[r2SCAN meta-GGA] BaIn3Sn2 [C2/m]: volume-normalised absorption cross-section of a small spherical particle in water over 400–700 nm = 12 μm²/μm³, volume-normalised absorption cross-section of a small spherical particle in water over 700–1350 nm = 3.6 μm²/μm³
[r2SCAN meta-GGA] CaScGa [#129]: volume-normalised absorption cross-section of a small spherical particle in water over 400–700 nm = 16 μm²/μm³, volume-normalised absorption cross-section of a small spherical particle in water over 700–1350 nm = 5.5 μm²/μm³
[r2SCAN meta-GGA] LaAg4Al2 [I4/mmm]: volume-normalised absorption cross-section of a small spherical particle in water over 400–700 nm = 15 μm²/μm³, volume-normalised absorption cross-section of a small spherical particle in water over 700–1350 nm = 5.9 μm²/μm³
[r2SCAN meta-GGA] TiFe4Ga [#216]: volume-normalised absorption cross-section of a small spherical particle in water over 400–700 nm = 13 μm²/μm³, volume-normalised absorption cross-section of a small spherical particle in water over 700–1350 nm = 4.2 μm²/μm³
[r2SCAN meta-GGA] CaGa [#63]: volume-normalised absorption cross-section of a small spherical particle in water over 400–700 nm = 27 μm²/μm³, volume-normalised absorption cross-section of a small spherical particle in water over 700–1350 nm = 4.1 μm²/μm³
[r2SCAN meta-GGA] ScMgAuGa [#216]: volume-normalised absorption cross-section of a small spherical particle in water over 400–700 nm = 16 μm²/μm³, volume-normalised absorption cross-section of a small spherical particle in water over 700–1350 nm = 6.2 μm²/μm³
[r2SCAN+rVV10] Ca4BiAs2 [I-42d]: volume-normalised absorption cross-section of a small spherical particle in water over 400–700 nm = 5.7 μm²/μm³, volume-normalised absorption cross-section of a small spherical particle in water over 700–1350 nm = 13 μm²/μm³
[r2SCAN meta-GGA] Ni9Al2Sn [#123]: volume-normalised absorption cross-section of a small spherical particle in water over 400–700 nm = 19 μm²/μm³, volume-normalised absorption cross-section of a small spherical particle in water over 700–1350 nm = 2.9 μm²/μm³
[r2SCAN meta-GGA] SrGaSn [#156]: volume-normalised absorption cross-section of a small spherical particle in water over 400–700 nm = 13 μm²/μm³, volume-normalised absorption cross-section of a small spherical particle in water over 700–1350 nm = 5.7 μm²/μm³
[r2SCAN meta-GGA] TiNbB2 [#38]: volume-normalised absorption cross-section of a small spherical particle in water over 400–700 nm = 13 μm²/μm³, volume-normalised absorption cross-section of a small spherical particle in water over 700–1350 nm = 5.0 μm²/μm³
[r2SCAN meta-GGA] TiVSi2As2 [#99]: volume-normalised absorption cross-section of a small spherical particle in water over 400–700 nm = 7.3 μm²/μm³, volume-normalised absorption cross-section of a small spherical particle in water over 700–1350 nm = 3.4 μm²/μm³
[r2SCAN meta-GGA] Mg3Rh5B2 [P4/mbm]: volume-normalised absorption cross-section of a small spherical particle in water over 400–700 nm = 21 μm²/μm³, volume-normalised absorption cross-section of a small spherical particle in water over 700–1350 nm = 6.0 μm²/μm³
[r2SCAN meta-GGA] SrAu2Al5 [Immm]: volume-normalised absorption cross-section of a small spherical particle in water over 400–700 nm = 9.6 μm²/μm³, volume-normalised absorption cross-section of a small spherical particle in water over 700–1350 nm = 4.9 μm²/μm³
[r2SCAN meta-GGA] Mg6In2Ga [#12]: volume-normalised absorption cross-section of a small spherical particle in water over 400–700 nm = 5.2 μm²/μm³, volume-normalised absorption cross-section of a small spherical particle in water over 700–1350 nm = 1.4 μm²/μm³
[r2SCAN meta-GGA] Ta3Nb4W2 [#12]: volume-normalised absorption cross-section of a small spherical particle in water over 400–700 nm = 13 μm²/μm³, volume-normalised absorption cross-section of a small spherical particle in water over 700–1350 nm = 5.1 μm²/μm³
[r2SCAN meta-GGA] Y2AgGa3 [#194]: volume-normalised absorption cross-section of a small spherical particle in water over 400–700 nm = 16 μm²/μm³, volume-normalised absorption cross-section of a small spherical particle in water over 700–1350 nm = 4.3 μm²/μm³